## reconstructed C54 TiSi₂(001) slab with 11.5 O per nm² adsorbed, cell area 1.57 nm²
r2SCAN+rVV10 results
remark: a rebuilt layer, which a real surface needn't reach; from a provisional projection; r2SCAN+rVV10's magnetism here may be an artefact
mean ICOHP before surface modification of the Ti–Si and Ti–Ti backbonds that stay unbroken (surface Ti that binds 1 of the added O atoms): -1.54 eV
ICOHP averaged over the intact back bonds from surface Ti carrying 1 added O to its Si and Ti neighbors, after modification: -1.49 eV